DFT results

At the r²SCAN level, the (0 1 0) surface plane of KAuCdS$_{2}$ in P2/c (5.3 Å film) shows a surface energy γ of 0.55 J m-2.